Relaxed structures from a DFT study of P on As's site at the perfect screw dislocation in GaAs (F-43m)

They can include metastable forms and reference structures, such as a clean host or a free molecule. Learned potentials proposed many of the starting structures, and made any amorphous part.

The defect in the dipole's cell (As287Ga288P, charge -2), relaxed in r2SCAN:
576
Lattice="21.2493 -19.6576 2.0034 20.655 19.6576 -2.0062 0 0 16.0337" pbc="T T T"
Ga 30.108 10.234 -0.959
As 13.84 9.355 -0.753
Ga 13.84 6.901 -0.68
As 27.774 9.479 -0.744
As 25.465 6.183 -0.558
Ga 16.158 10.178 -0.597
Ga 23.13 10.257 -0.561
As 16.156 12.63 -0.558
Ga 25.432 13.558 -0.585
As 18.515 6.119 -0.502
Ga 20.828 6.959 -0.483
As 20.816 9.415 -0.524
As 23.118 12.715 -0.499
Ga 18.463 13.473 -0.469
Ga 18.546 3.667 -0.357
As 18.433 15.925 -0.322
Ga 20.73 16.78 -0.289
Ga 40.726 0.392 0.036
As 20.653 19.229 -0.014
Ga 5.789 0.484 0.12
Ga 29.933 0.586 0.175
Ga 14.123 -2.954 0.385
Ga 28.018 -2.826 0.449
As 5.687 2.924 0.39
Ga 35.959 3.586 0.454
As 33.654 2.716 0.631
Ga 8.002 3.702 0.621
As 11.854 -3.88 0.698
As 8.009 6.167 0.732
As 30.406 -6.959 0.822
Ga 11.812 -6.297 0.78
Ga 31.289 6.943 0.922
As 10.336 9.409 0.978
As 31.292 9.406 0.993
As 9.461 -6.966 1.128
Ga 10.33 6.951 1.06
Ga 32.734 -6.197 1.156
As 32.741 -3.755 1.163
As 28.941 6.25 1.218
Ga 12.666 10.193 1.21
As 12.727 2.787 1.33
Ga 28.964 3.822 1.296
Ga 26.619 10.281 1.306
As 15.018 6.095 1.372
As 17.326 9.377 1.426
As 24.3 9.451 1.428
As 26.618 12.743 1.374
Ga 14.977 13.457 1.429
Ga 7.041 -2.767 1.535
Ga 15.032 3.637 1.52
As 21.996 6.151 1.531
Ga 17.336 6.922 1.477
Ga 24.31 6.993 1.457
Ga 19.64 10.216 1.479
As 19.627 12.67 1.531
Ga 21.935 13.512 1.528
As 4.741 -3.64 1.593
Ga 35.035 -2.938 1.568
As 26.67 2.896 1.571
As 10.711 -0.566 1.665
As 19.716 2.847 1.684
Ga 22.023 3.694 1.672
As 21.897 15.965 1.686
Ga 12.945 0.372 1.919
Ga 26.62 0.422 1.898
As 17.502 -0.454 2.027
As 34.88 -0.509 1.956
As 24.341 -0.4 1.975
Ga 37.191 0.345 2.019
Ga 2.274 0.436 2.015
Ga 19.797 0.399 1.977
As 6.959 -0.331 2.103
As 20 -16.815 2.309
Ga 22.3 -15.959 2.317
As 22.205 -3.694 2.281
Ga 17.573 -2.907 2.276
Ga 24.514 -2.839 2.317
As 19.922 -6.993 2.442
Ga 22.234 -6.146 2.442
As 15.271 -3.754 2.406
As 37.148 2.792 2.41
Ga 4.529 3.733 2.411
As 22.278 -13.504 2.451
Ga 17.615 -12.756 2.503
Ga 24.589 -12.664 2.519
As 17.617 -10.294 2.55
As 24.589 -10.209 2.545
Ga 19.93 -9.45 2.495
Ga 15.28 -6.209 2.544
As 29.264 -3.644 2.548
As 15.302 -13.598 2.606
As 26.905 -6.914 2.592
Ga 10.612 -2.912 2.619
Ga 26.901 -9.361 2.672
Ga 30.128 0.577 2.667
As 9.175 3.016 2.723
Ga 12.966 -9.483 2.77
As 12.97 -7.031 2.78
Ga 29.234 -6.091 2.759
Ga 32.468 3.616 2.778
As 32.476 6.089 2.854
Ga 31.595 -2.853 3.112
Ga 9.076 0.612 3.072
As 11.524 6.115 3.134
Ga 30.116 10.238 3.052
As 33.912 -7.019 3.201
Ga 8.291 -6.1 3.198
As 30.133 2.962 3.231
Ga 11.524 3.648 3.229
Ga 13.843 6.926 3.334
Ga 27.795 6.992 3.287
As 13.833 9.384 3.263
As 27.788 9.455 3.278
As 8.315 -3.628 3.37
Ga 16.154 10.195 3.412
Ga 23.125 10.25 3.447
As 16.144 12.648 3.449
Ga 25.427 13.55 3.416
As 18.507 6.11 3.505
As 25.476 6.176 3.452
Ga 20.821 6.954 3.523
As 20.811 9.41 3.482
As 23.114 12.707 3.505
Ga 18.453 13.485 3.541
As 36.209 -3.754 3.576
As 16.219 2.812 3.585
Ga 25.512 3.716 3.569
Ga 38.505 -2.91 3.7
Ga 3.54 -2.834 3.655
As 23.199 2.88 3.691
Ga 18.534 3.654 3.651
As 18.422 15.939 3.691
Ga 20.72 16.789 3.724
As 27.973 -0.306 3.836
As 38.43 -0.462 3.973
As 3.385 -0.394 3.999
As 20.972 -0.426 4
Ga 16.263 0.372 3.968
Ga 23.26 0.428 3.974
Ga 40.721 0.393 4.019
As 20.632 19.238 4.004
As 31.508 -0.688 4.111
As 13.935 -0.483 4.07
Ga 33.727 0.254 4.093
Ga 5.651 0.442 4.081
As 23.476 -16.772 4.297
Ga 18.8 -16.014 4.344
As 18.743 -3.73 4.292
Ga 21.047 -2.876 4.259
Ga 18.763 -6.184 4.441
As 25.729 -3.627 4.372
Ga 14.079 -2.928 4.391
Ga 28.05 -2.735 4.411
As 5.708 2.911 4.399
As 18.792 -13.553 4.486
As 25.761 -13.471 4.529
Ga 21.103 -12.703 4.464
As 21.103 -10.245 4.501
Ga 23.419 -9.397 4.533
As 16.454 -7.026 4.532
As 23.418 -6.939 4.469
Ga 35.933 3.589 4.483
Ga 16.454 -9.483 4.572
Ga 25.737 -6.084 4.553
Ga 14.139 -12.776 4.659
Ga 28.075 -12.642 4.697
As 14.145 -10.319 4.723
As 28.08 -10.191 4.699
As 11.745 -3.665 4.683
As 33.639 2.718 4.676
Ga 7.996 3.841 4.68
As 30.418 -6.941 4.833
Ga 11.76 -6.152 4.781
As 7.989 6.263 4.754
Ga 30.406 -9.392 4.926
Ga 31.29 6.915 4.93
As 10.34 9.429 4.984
As 31.29 9.385 4.998
As 9.453 -6.952 5.144
Ga 10.334 6.972 5.064
Ga 32.76 -6.2 5.189
As 32.757 -3.786 5.203
As 28.974 6.123 5.241
Ga 12.665 10.212 5.241
Ga 26.61 10.282 5.304
As 12.72 2.737 5.367
Ga 29 3.637 5.372
As 15.013 6.078 5.378
As 17.326 9.374 5.429
As 24.297 9.442 5.433
As 26.602 12.737 5.38
Ga 7.058 -2.809 5.508
Ga 15.029 3.613 5.536
As 21.993 6.15 5.534
Ga 17.331 6.916 5.483
Ga 24.308 6.982 5.462
Ga 19.64 10.216 5.484
As 19.631 12.673 5.532
Ga 14.979 13.46 5.453
Ga 21.941 13.518 5.532
As 4.744 -3.654 5.592
Ga 35.034 -2.931 5.591
As 26.662 2.906 5.59
Ga 9.039 0.56 5.676
As 19.717 2.846 5.685
Ga 22.026 3.694 5.67
As 21.908 15.975 5.688
Ga 26.811 0.46 5.846
Ga 19.786 0.395 5.944
As 17.5 -0.464 5.969
As 35.034 -0.501 6.014
As 6.831 -0.387 6.031
As 24.477 -0.381 5.987
Ga 37.288 0.345 6.032
Ga 12.847 0.33 6.132
Ga 2.269 0.439 6.057
As 19.994 -16.814 6.31
Ga 22.296 -15.963 6.318
As 22.225 -3.682 6.296
Ga 17.564 -2.912 6.267
Ga 24.539 -2.825 6.323
As 15.264 -3.764 6.385
As 37.171 2.794 6.413
Ga 4.526 3.734 6.391
As 22.284 -13.506 6.456
Ga 17.611 -12.752 6.516
Ga 24.595 -12.657 6.527
Ga 19.932 -9.444 6.507
As 19.93 -6.986 6.455
Ga 15.277 -6.219 6.537
Ga 22.244 -6.138 6.451
As 15.301 -13.596 6.628
As 17.619 -10.289 6.564
As 24.595 -10.202 6.551
As 26.919 -6.906 6.595
As 29.271 -3.595 6.562
Ga 12.959 -9.491 6.744
Ga 26.915 -9.364 6.673
As 12.96 -7.033 6.727
As 9.169 2.875 6.653
Ga 29.243 -6.051 6.76
Ga 10.609 -3.014 6.829
Ga 32.419 3.577 6.824
As 32.459 6.067 6.874
Ga 31.605 -2.819 7.142
As 10.694 -0.588 7.083
As 31.702 -0.408 7.111
As 11.509 6.11 7.133
Ga 30.109 10.225 7.053
As 33.911 -6.997 7.248
Ga 8.269 -6.11 7.215
Ga 11.48 3.647 7.202
Ga 27.789 6.998 7.249
Ga 13.839 6.904 7.337
As 13.84 9.359 7.265
As 27.78 9.453 7.264
As 8.272 -3.651 7.406
As 30.12 2.798 7.382
Ga 16.159 10.181 7.419
Ga 25.432 13.559 7.426
As 18.515 6.119 7.51
As 25.475 6.169 7.456
Ga 20.828 6.959 7.529
As 20.816 9.415 7.487
Ga 23.13 10.256 7.451
As 16.158 12.632 7.454
As 23.118 12.715 7.513
Ga 18.463 13.476 7.548
As 36.209 -3.751 7.599
As 16.244 2.813 7.597
Ga 25.504 3.708 7.603
Ga 38.502 -2.906 7.726
Ga 3.555 -2.824 7.656
As 23.187 2.881 7.694
Ga 18.545 3.667 7.654
As 18.433 15.929 7.699
Ga 20.731 16.784 7.73
Ga 23.247 0.428 7.933
As 38.434 -0.458 8.022
As 3.483 -0.38 8.01
As 20.942 -0.422 7.985
As 27.83 -0.38 7.99
Ga 16.426 0.377 7.966
Ga 40.713 0.397 8.047
As 20.656 19.234 7.994
As 14.184 -0.506 8.055
Ga 33.759 0.279 8.099
Ga 5.786 0.486 8.133
As 23.47 -16.767 8.306
As 18.728 -3.723 8.295
Ga 21.034 -2.871 8.258
Ga 18.81 -16.004 8.351
Ga 18.753 -6.179 8.447
As 25.715 -3.654 8.393
Ga 14.122 -2.957 8.399
As 5.686 2.926 8.404
As 18.801 -13.546 8.492
As 25.765 -13.467 8.539
Ga 21.109 -12.702 8.468
As 21.108 -10.245 8.508
Ga 23.421 -9.401 8.541
As 16.44 -7.019 8.541
As 23.416 -6.947 8.479
Ga 28.036 -2.798 8.463
Ga 35.97 3.611 8.479
Ga 16.442 -9.479 8.581
Ga 25.734 -6.103 8.559
Ga 30.054 0.467 8.561
Ga 8.002 3.703 8.636
Ga 14.119 -12.766 8.671
Ga 28.072 -12.619 8.739
As 14.123 -10.295 8.731
As 28.082 -10.17 8.723
As 11.852 -3.883 8.713
As 33.684 2.743 8.688
As 8.01 6.169 8.746
As 30.417 -6.92 8.839
Ga 11.811 -6.3 8.795
Ga 30.414 -9.381 8.936
Ga 31.29 6.942 8.932
As 10.339 9.411 8.989
As 31.292 9.406 9.009
As 9.46 -6.973 9.142
Ga 10.331 6.951 9.074
Ga 32.732 -6.118 9.209
As 28.942 6.248 9.245
Ga 12.668 10.191 9.229
As 32.716 -3.651 9.282
As 12.727 2.785 9.345
Ga 28.969 3.819 9.315
Ga 26.619 10.279 9.307
As 15.021 6.088 9.383
As 17.331 9.373 9.439
As 24.3 9.449 9.439
As 26.617 12.742 9.382
Ga 7.041 -2.767 9.548
Ga 15.033 3.632 9.532
As 21.996 6.151 9.541
Ga 17.337 6.919 9.491
Ga 24.311 6.99 9.464
Ga 19.643 10.213 9.492
As 19.632 12.667 9.543
Ga 14.99 13.441 9.451
Ga 21.939 13.512 9.542
As 4.74 -3.638 9.605
Ga 35.04 -2.932 9.616
As 26.671 2.9 9.607
As 10.71 -0.568 9.68
As 19.713 2.847 9.695
Ga 22.019 3.693 9.679
As 21.903 15.965 9.7
Ga 12.944 0.369 9.933
Ga 26.614 0.425 9.914
As 17.5 -0.455 10.035
As 34.988 -0.494 10.044
As 24.339 -0.398 10
Ga 2.277 0.439 10.027
Ga 19.794 0.399 9.976
As 6.957 -0.331 10.116
Ga 37.268 0.372 10.07
As 20.001 -16.809 10.319
Ga 22.301 -15.954 10.331
As 22.202 -3.692 10.298
Ga 17.572 -2.907 10.287
Ga 24.509 -2.838 10.329
As 15.27 -3.754 10.42
As 37.18 2.816 10.426
Ga 4.531 3.735 10.427
As 22.283 -13.499 10.465
Ga 17.623 -12.743 10.52
Ga 24.594 -12.657 10.534
Ga 19.934 -9.444 10.511
As 19.925 -6.988 10.458
Ga 22.236 -6.144 10.456
As 15.314 -13.579 10.626
As 17.622 -10.284 10.566
As 24.597 -10.2 10.561
As 26.919 -6.895 10.612
Ga 15.279 -6.209 10.558
As 29.296 -3.607 10.616
Ga 10.612 -2.913 10.633
Ga 26.912 -9.348 10.689
As 9.174 3.015 10.738
Ga 12.965 -9.482 10.784
As 12.969 -7.03 10.796
Ga 29.252 -6.07 10.786
Ga 32.486 3.645 10.783
As 32.474 6.111 10.877
Ga 9.075 0.61 11.086
Ga 29.97 0.636 11.052
As 11.525 6.109 11.147
Ga 30.114 10.246 11.063
As 33.923 -7.017 11.217
Ga 8.29 -6.101 11.21
Ga 11.524 3.644 11.243
As 30.128 3.049 11.31
Ga 13.848 6.91 11.346
Ga 27.778 7.025 11.289
As 13.844 9.364 11.27
As 27.78 9.478 11.288
As 8.315 -3.628 11.383
Ga 31.626 -2.914 11.373
Ga 16.162 10.182 11.428
Ga 25.429 13.549 11.428
As 18.508 6.108 11.52
As 25.468 6.185 11.466
Ga 20.822 6.952 11.536
As 20.813 9.408 11.496
Ga 23.127 10.249 11.46
As 16.157 12.633 11.466
As 23.117 12.706 11.52
As 36.22 -3.771 11.601
As 16.218 2.81 11.6
Ga 25.491 3.726 11.585
Ga 18.465 13.474 11.557
Ga 38.516 -2.913 11.73
Ga 3.545 -2.833 11.669
As 23.182 2.887 11.705
Ga 18.533 3.653 11.665
As 18.439 15.927 11.707
Ga 20.734 16.785 11.741
As 27.862 -0.335 11.939
As 38.487 -0.463 12.006
As 3.386 -0.393 12.013
As 20.944 -0.428 12.007
Ga 16.264 0.371 11.98
Ga 23.219 0.436 11.975
Ga 40.765 0.396 12.045
As 20.653 19.233 12.032
As 13.936 -0.483 12.085
Ga 5.652 0.441 12.096
Ga 33.904 0.357 12.124
As 23.478 -16.769 12.311
As 18.736 -3.729 12.307
Ga 21.037 -2.877 12.272
As 31.66 -0.573 12.346
Ga 18.827 -16 12.361
As 25.698 -3.638 12.397
Ga 14.079 -2.927 12.406
As 5.707 2.909 12.414
As 18.804 -13.542 12.502
As 25.764 -13.468 12.545
Ga 21.112 -12.698 12.48
As 21.107 -10.241 12.517
Ga 23.421 -9.398 12.548
As 16.453 -7.023 12.549
As 23.413 -6.942 12.486
Ga 18.761 -6.183 12.456
Ga 28.009 -2.772 12.454
Ga 35.985 3.622 12.493
Ga 16.456 -9.478 12.588
Ga 25.73 -6.094 12.571
Ga 14.143 -12.764 12.674
Ga 28.078 -12.642 12.712
As 14.146 -10.309 12.74
As 28.086 -10.189 12.715
As 11.745 -3.662 12.699
As 33.682 2.781 12.686
Ga 7.995 3.837 12.695
Ga 11.76 -6.148 12.796
As 7.988 6.257 12.77
Ga 30.416 -9.401 12.942
As 30.429 -6.946 12.851
Ga 31.281 6.942 12.941
As 10.342 9.413 12.999
As 31.288 9.406 13.015
Ga 10.335 6.96 13.079
As 9.452 -6.945 13.159
Ga 32.772 -6.21 13.198
Ga 12.673 10.18 13.241
P 32.805 -3.862 13.259
As 28.945 6.207 13.262
Ga 26.605 10.293 13.321
As 12.721 2.736 13.385
Ga 28.944 3.753 13.363
As 15.015 6.073 13.395
As 17.329 9.368 13.449
As 26.601 12.745 13.398
Ga 7.06 -2.808 13.524
Ga 17.333 6.911 13.501
Ga 24.302 6.99 13.478
As 24.295 9.448 13.451
Ga 19.644 10.21 13.502
Ga 14.989 13.44 13.466
Ga 21.946 13.514 13.55
As 4.747 -3.655 13.606
Ga 35.017 -2.988 13.601
As 26.637 2.924 13.607
Ga 15.031 3.609 13.554
As 21.989 6.153 13.552
As 19.636 12.667 13.552
Ga 9.039 0.559 13.692
As 19.71 2.848 13.703
Ga 22.016 3.698 13.689
As 21.915 15.97 13.707
Ga 26.679 0.472 13.887
As 17.493 -0.463 13.987
As 35.118 -0.537 14.001
As 6.831 -0.387 14.047
As 24.386 -0.383 14
Ga 19.775 0.397 13.961
Ga 12.851 0.33 14.149
Ga 2.284 0.437 14.079
Ga 37.362 0.35 14.058
As 20.01 -16.812 14.328
Ga 22.307 -15.961 14.338
As 22.205 -3.686 14.312
Ga 17.562 -2.911 14.285
Ga 24.51 -2.827 14.344
As 15.262 -3.761 14.403
As 37.187 2.792 14.428
Ga 4.527 3.73 14.411
As 22.287 -13.506 14.473
Ga 17.626 -12.74 14.531
Ga 24.596 -12.662 14.544
Ga 19.935 -9.442 14.523
As 19.926 -6.985 14.472
Ga 22.238 -6.141 14.469
As 15.315 -13.573 14.644
As 17.623 -10.281 14.58
As 24.59 -10.209 14.568
As 26.902 -6.929 14.614
Ga 15.277 -6.216 14.555
As 29.237 -3.659 14.578
Ga 26.91 -9.383 14.691
As 12.96 -7.026 14.744
As 9.169 2.874 14.671
Ga 12.961 -9.483 14.761
Ga 29.226 -6.112 14.782
Ga 10.61 -3.013 14.847
Ga 32.434 3.626 14.813
As 31.642 -0.601 14.919
As 32.458 6.098 14.883
Ga 31.601 -3.043 15.094
As 10.696 -0.587 15.101
As 33.927 -7.035 15.239
Ga 8.27 -6.107 15.233
Ga 11.48 3.646 15.22
As 11.508 6.107 15.152
As 30.104 2.904 15.31
Ga 27.769 7.034 15.281
As 8.273 -3.648 15.424
As 36.216 -3.771 15.604
As 16.244 2.816 15.619
Ga 25.488 3.724 15.62
Ga 38.511 -2.918 15.73
Ga 3.561 -2.827 15.674
As 23.177 2.886 15.714
As 27.737 -0.409 15.943
Ga 33.785 0.29 15.934
As 3.489 -0.384 16.034
As 20.918 -0.423 16.01
Ga 16.428 0.379 15.989
Ga 23.212 0.433 15.966
As 14.186 -0.504 16.075
As 38.452 -0.474 16.052
As 23.473 -16.77 16.327
As 18.723 -3.723 16.315
Ga 21.027 -2.872 16.281
Ga 18.827 -16.005 16.37
As 25.697 -3.662 16.398
As 18.804 -13.548 16.509
Ga 21.112 -12.704 16.486
As 21.105 -10.248 16.525
As 23.408 -6.952 16.495
Ga 18.751 -6.179 16.466
As 25.762 -13.473 16.558
Ga 16.445 -9.477 16.599
Ga 23.418 -9.406 16.558
As 16.439 -7.018 16.559
Ga 25.723 -6.112 16.578
Ga 14.126 -12.756 16.686
As 14.124 -10.289 16.748
As 28.075 -10.185 16.742
Ga 28.069 -12.63 16.757
Ga 30.409 -9.411 16.953
